Hf3VTe8 in R-3m, sheet, 1 layer; rev-vdW-DF2 (remark: doubtful); largest spin moment on one atom 0.000 μB
La$_4$Cu$_2$O in I4/mmm, No. 139, (100) surface plane, 12.3 Å film; HISS (remark: doubtful: it includes the strain energy of another functional's geometry); surface energy 0.89 J/m²
HfCoPtIn in R3m, neutral In vacancy, 32-atom cell; HSE06; density of states within about 0.4 eV of the Fermi level 0.298 states/eV per atom; spin polarisation near the Fermi level 2.45 %; net spin moment of the cell 1.105 μB; largest spin moment on one atom 1.903 μB
ordered In$_{0.375}$Ga$_{0.625}$P$_{0.625}$As$_{0.375}$ in Pmm2, No. 25; r2SCAN; lattice constant a 4.016 Å; lattice constant b 4.022 Å; lattice constant c 22.93 Å
ZrAuCu$_2$Ni$_2$ in Imm2, No. 44; r2SCAN; density 11.00 g/cm³; mean distance to the nearest neighbour 2.540 Å; lattice constant a 4.847 Å; lattice constant b 4.878 Å; lattice constant c 6.803 Å; mean distance from Cu to its 6 nearest neighbours 2.420 Å
NbNi$_2$Al in P6$_3$/mmc, No. 194, Cd replacing Al, 1 in 8; LDA (remark: doubtful: the average over energy may be far from the value at the Fermi level itself, and can even change the other way); density of states within about 0.4 eV of the Fermi level 0.602 states/eV per atom
MgPd$_6$Ag$_5$ in Cmmm, No. 65; r2SCAN; lattice constant a 4.054 Å; lattice constant b 12.21 Å; lattice constant c 7.729 Å; density 10.44 g/cm³; mean distance to the nearest neighbour 2.784 Å; shortest distance between two atoms 2.764 Å
Zn2SiO4 in I-42d, V substituting for Si, 1 in 4; r2SCAN; lattice constant a 7.031 Å; lattice constant c 6.551 Å; mean distance from the doped site to its 4 nearest neighbours 1.792 Å; change in volume per atom 2.233 %
Au$_2$CuSn$_3$ in P6$_3$22, No. 182; PBEsol; energy of formation -0.15 eV per atom
Fe$_6$Co$_2$PdPtNi$_2$ in Cm, No. 8; GAM (remark: doubtful: it includes the strain energy of another functional's geometry); energy of formation -0.01 eV per atom
pyrite-type palladium pernitride in Pa$\bar{3}$, No. 205, Sn replacing Pd, 1 in 16; HSE06 (remark: doubtful: it includes the strain energy of another functional's geometry); substitution energy 1.67 eV
HfTaN in P4/nmm, No. 129, Zr replacing Ta, 1 in 8; r2SCAN; substitution energy 0.46 eV
PuMn$_2$Si$_2$ in I4/mmm, No. 139, (100) surface plane, 5.7 Å film; PBEsol (remark: doubtful); surface energy 2.21 J/m²
Fe$_2$Ga$_2$S$_5$ in P$\bar{3}$m1, No. 164, nanosheet, 1 layer; r2SCAN+rVV10 (remark: not the ground state); net moment 0.89 μB per atom
Zr2Cu2Ga3 in P21/m, neutral Ga-on-Zr antisite (9-fold site), 28-atom cell, from the pure elements; PET-OMAD-S (machine-learned potential); defect formation energy 2.52 eV
dizirconium silicide in P$\bar{6}$2m, No. 189, (10$\bar{1}$0) surface plane, 19.0 Å film; HSEsol; work function 3.61 eV
In2ScAg2Pd in I4/mmm; OFR2 (remark: doubtful: it includes the strain energy of another functional's geometry); energy of formation -0.33 eV per atom
TaW$_3$Se$_6$Te$_2$ in P3m1, No. 156; r2SCAN; density of states within about 0.4 eV of the Fermi level 0.217 states/eV per atom
CaAu$_7$ in Fm$\bar{3}$m, No. 225, neutral Au interstitial, 32-atom cell; TPSS; density of states within about 0.4 eV of the Fermi level 0.294 states/eV per atom
Sr2TeBr2 in R-3m, neutral H interstitial, 35-atom cell, from the pure elements; rVV10; defect formation energy 1.68 eV
MgCdZn6S8 in P-42m, neutral Zn vacancy (site 1 of 3), 32-atom cell; PBEsol (remark: doubtful); net spin moment of the cell 0.394 μB; largest spin moment on one atom 0.050 μB
Ca$_2$H$_3$Br in P$\bar{3}$m1, No. 164, neutral vacancy on the Ca sublattice, 54-atom cell, from the pure elements; MS2 (remark: doubtful: it includes the strain energy of another functional's geometry); defect formation energy 3.67 eV
KNaTiF$_6$ in P312, No. 149, neutral interstitial Cu atom, 27-atom cell; LDA; net spin moment of the cell 1 μB; largest spin moment on one atom 0.377 μB
WPtCu in P4/nmm, No. 129, (100) surface plane, 5.5 Å film; PET-OMat-S (machine-learned potential); surface energy 2.12 J/m²
TiMo$_2$TaS$_8$ in P$\bar{6}$m2, No. 187, neutral Ta on the Mo site, 36-atom cell; rVV10; mean outward shift of the defect site's first shell of neighbours 0.029 Å; largest shift of a host atom 0.032 Å
BaMgAu2Al2 in P-3m1, (11-20) surface, 6.7 Å film; HSE06; calculated band gap 0.00 eV
ZrV$_3$Mo$_2$N$_6$ in P3m1, No. 156, Cr replacing Mo (site 1 of 2), 25% Cr; r2SCAN; density of states within about 0.4 eV of the Fermi level 0.540 states/eV per atom
Ga3Al5PAs7 in Pm, neutral Al vacancy (site 2 of 5), 32-atom cell, from the pure elements; HSE06 (remark: doubtful: it includes the strain energy of another functional's geometry); defect formation energy 5.42 eV
ordered Ca$_2$NCl$_{0.5}$I$_{0.5}$ in R$\bar{3}$m, No. 166; r2SCAN+SOC; mean electron mass 0.59 electron masses
CaGe$_2$As$_2$ in R$\bar{3}$m, No. 166, nanosheet, 3 layers; HSEsol; ionization potential 3.82 eV
Sc$_2$BiSbTe$_6$ in Cm, No. 8, nanosheet, 2 layers; TASK (remark: doubtful); ionization potential 5.31 eV
Pd5CuBi in P4/mmm; r2SCAN; density of states within about 0.4 eV of the Fermi level 0.700 states/eV per atom